Formula	Space group	Functional	K0 [GPa]
ScZrFe4	F-43m	r²SCAN	131